| Compound | Case | Functional | Remark | Si 2p3/2 binding energy shift relative to Si bonded to 4 F in gas-phase SiF4 [eV] | Initial-state component of the Si 2p3/2 binding energy shift with respect to Si coordinated by 4 F atoms in gaseous SiF4 [eV] | Final-state contribution to the Si 2p3/2 core-level shift relative to Si bonded to 4 F in gas-phase SiF4 [eV] |
|---|---|---|---|---|---|---|
| bare amorphous InGaZnO4 | Si atom (bonded to 4 F, and to 2 O of the surface) of intact adsorbed SiF4, coverage 0.86 per nm² | r2SCAN ΔSCF on r2SCAN+rVV10 geometries | not checked against measurements; one small patch, and a learned potential made the glass | -2.55 | -0.24 | -2.31 |